{"compound": "cubic Mo", "space_group": "Im-3m, #229", "system": "substrate-free layer, 0.67 nm thick, parallel to the (110) plane, 3 atomic layers, with 7.1 F atoms/nm² adsorbed in an ordered layer on the top face", "method": "r²SCAN", "vertical distance of fluorine above the slab's uppermost atom [angstrom]": 1.54, "shortest F–Mo adsorbate–substrate distance [angstrom]": 2.11}
{"compound": "cubic IrAl", "space_group": "Pm-3m, #221", "system": "substrate-free layer, 1.06 nm thick, parallel to the (110) plane, 5 atomic layers, with 7.9 F atoms/nm² adsorbed in an ordered layer on the top face", "method": "r²SCAN", "vertical distance of fluorine above the slab's uppermost atom [angstrom]": 1.36, "shortest F–Al adsorbate–substrate distance [angstrom]": 1.76}